DFT results

[r²SCAN+rVV10 with HSE06 band edges] film of C15 MgCu₂(110) on orthorhombic MgB₇(010) (remark: this method failed a lab check: a barrier's change between two metals on one substrate): Schottky barrier Φ_n = 1.06 eV, Schottky barrier Φ_p = 1.10 eV
[r²SCAN with HSE06 band edges] Be₃Hf on an amorphous ZrO₂ substrate (remark: a learned potential made the glass; doubtful): Schottky barrier Φ_p = 4.24 eV
[r²SCAN+rVV10] spinel-structured MgAl₂O₄(001) with a Pd(001) overlayer: interface distance d_int = 2.32 Å
[r²SCAN+rVV10 with HSE06 band edges] bixbyite-structured Y₂O₃(110) with a Nb(110) overlayer: Schottky barrier Φ_n = 1.71 eV
[r²SCAN+rVV10 with HSE06 band edges] P4/nmm LaCuOSe(100) on I-42d AgInSe2(110): E_v(LaCuOSe) - E_v(AgInSe₂) = 0.256 eV, E_c(LaCuOSe) - E_c(AgInSe₂) = 2.00 eV
[r²SCAN+rVV10] cubic NbC(100) deposited on tetragonal AlGaAs₂(112) [zincblende (110)]: minimum distance across the interface d_min = 2.18 Å, interface dipole Δ = -1.07 eV
[r²SCAN+rVV10 with HSE06 band edges] hexagonal MoSe₂(0001) deposited on stannite Ag₂ZnSnS₄(001): E_v(MoSe₂) - E_v(Ag₂ZnSnS₄) = -0.0969 eV, E_c(MoSe₂) - E_c(Ag₂ZnSnS₄) = -0.0205 eV
[r²SCAN+rVV10 with HSE06 band edges] RuO₂(110)/PtTe₂ monolayer (remark: this method failed a lab check: a barrier's change between two contacts, against spectra): Schottky barrier Φ_n = 0.833 eV, Schottky barrier Φ_p = -0.182 eV
[r²SCAN+rVV10] vertical Mo₀.₇₅W₀.₂₅Te₂/MoSe₂ heterostructure of monolayers: binding energy between the layers = 17.3 meV/Å², vertical distance between the layers = 3.70 Å, interface dipole Δ = -0.0726 eV
[r²SCAN+rVV10 with HSE06 band edges] monoclinic As₂S₃(010) deposited on rhombohedral Bi₂Te₃(0001): E_v(As₂S₃) - E_v(Bi₂Te₃) = -0.823 eV, E_c(As₂S₃) - E_c(Bi₂Te₃) = 1.62 eV
[r²SCAN+rVV10 with HSE06 band edges] orthorhombic SiS₂(010) deposited on hexagonal MoSe₂(0001): E_v(SiS₂) - E_v(MoSe₂) = -1.58 eV, E_c(SiS₂) - E_c(MoSe₂) = 0.898 eV
[r²SCAN+rVV10] cubic BeS(110) deposited on orthorhombic K₂PtS₂(001), coincidence cell 3: separation work = 0.258 J m⁻², minimum distance across the interface d_min = 3.27 Å, interface dipole Δ = 1.36 eV
[DFT (r2SCAN)] Ba₆Ga₂O₈(O₂) (I4/m, no. 87): V/N = 18 Å^3/atom
[r²SCAN+rVV10] P63/mmc WS2(0001) on R-3m Bi2Te2Se(0001): separation work = 0.258 J m⁻², minimum distance across the interface d_min = 3.54 Å, interface dipole Δ = 0.0668 eV
[r²SCAN+rVV10 with HSE06 band edges] P-AuBr(001) deposited on hexagonal MoTe₂(0001): E_v(AuBr) - E_v(MoTe₂) = -0.686 eV, E_c(AuBr) - E_c(MoTe₂) = 0.609 eV
[r²SCAN+rVV10] BN on MgPSe3: binding energy between the layers = 14.4 meV/Å², vertical distance between the layers = 3.56 Å, interface dipole Δ = -0.108 eV